Computed values

* BaTeS2 (P4mm): PET-MAD-S 1.6 (machine-learned potential) mean atomic volume 28.6 Å³/atom
* Y2Ni4Ga3Si (P-4m2), neutral Ni vacancy (site 2 of 3), 30-atom cell: GGA-PBEsol mean density of states in a window of roughly ±0.4 eV centred on E_F 0.599 states/eV per atom
* Sc6Ir5Pt (Cmmm), (010)-oriented surface, film thickness 13.3 Å: DFT-LDA theoretical band gap 0.00 eV
* KPO2H2 (C2/c): HSE lattice constant a 7.353 Å, b lattice parameter 7.477 Å, unit-cell edge length c 7.239 Å
* Ca2PN3 (Cmce), (001) surface, 5.6 Å film: DFT-LDA EA 2.25 eV
* SnSe2 (tin diselenide) (Fdd2): GGA-PBEsol crystallographic density D_x 4.571 g/cm^3, nearest-neighbor distance averaged over all atoms 2.545 Å, lattice constant a 13.26 Å, b lattice parameter 24.80 Å, unit-cell edge length c 7.339 Å, average distance between Sn and its 4 nearest neighbours 2.548 Å [experiment: SnSe2 (trigonal, P-3m1): density 6.01 g/cm³]
* GaAl3PSb3 (R3m), (11-20) surface, 4.2 Å film: HSE03+SOC (remark: doubtful: this k-mesh is coarse for a metal) EA 3.60 eV
* RbMoPO5Cl (P4/nmm), (100) surface, 12.9 Å film: GGA-PBEsol magnetic moment per atom 0.11 μ_B/atom
* Sr3VN3 (Cmcm), neutral N interstitial, 28-atom cell, from the pure elements: BLYP (remark: doubtful: it includes the strain energy of another functional's geometry) formation energy -0.14 eV
* Sr2Rh (Fm-3m), (111)-oriented surface, film thickness 8.3 Å: GGA-PBEsol mean density of states in a window of roughly ±0.2 eV centred on E_F 1.037 states/eV per atom
* BaGa2Ge2 (P-3m1): r²SCAN mean atomic volume 24.8 Å³/atom
* MgZrRh (Pnma), (010) surface, 9.4 Å film: r²SCAN+SOC (remark: doubtful: it includes the strain energy of another functional's geometry) surface formation energy 1.42 J/m2
* Ti6InBi (Amm2): HISS mean density of states in a window of roughly ±0.4 eV centred on E_F 0.814 states/eV per atom
* Sc4Au2CuGa (R-3m): PET-OMat-S (machine-learned potential) mean atomic volume 19.1 Å³/atom
* Ba6PdAg5 (Cmmm), (010)-oriented surface, film thickness 16.7 Å: r²SCAN mean density of states in a window of roughly ±0.2 eV centred on E_F 0.898 states/eV per atom
* In3Al3GaP2As5 (Cm): r²SCAN compression modulus 70 GPa
* Re2SeTe3 (P-1), sheet, 2 layers: BEEF-vdW theoretical minimum direct energy gap 1.062 eV
* NbTl2F4 (Fmmm): BEEF-vdW mean density of states in a window of roughly ±0.4 eV centred on E_F 0.682 states/eV per atom
* NbWSe4 (Pmma): r²SCAN+D3(BJ) E_form -0.79 eV/atom
* MgIn2As2, (10-10) thin film, with a thickness of about 10 Å, orientation given in the ordered crystal's own axes: r²SCAN E_vac − E_F 4.96 eV
* Y2GeCl2 (P-3m1): r²SCAN+rVV10 E_form -1.98 eV/atom
* Ta3W2Mo3 (Immm): PET-OMat-S (machine-learned potential) (remark: without LO-TO splitting) highest optical phonon frequency at Γ 239 cm-1
* Mg15PdC8 (F-43m): r²SCAN (remark: doubtful: the moment doesn't fit the electron count, so bands are partly filled on this k-mesh) maximum local spin moment 0.349 μ_B
* hexagonal close-packed ruthenium: r²SCAN+rVV10 mean density of states in a window of roughly ±0.4 eV centred on E_F 0.765 states/eV per atom